DFT results

crystal	space group	system	functional	antisite fraction at 1000 K from an MLIP-based cluster expansion [%]	chemical ordering energy from a cluster expansion fitted to a machine-learning potential [meV atom⁻¹]
HfNbInC	P6_3mc	pair: Hf Nb	PET-MAD, in a cluster expansion on structures that the potential relaxed and DFT didn't	50	-8
Cu2InAlSeS3	P1	pair: Al In	PET-MAD, in a cluster expansion on structures that the potential relaxed and DFT didn't	50	3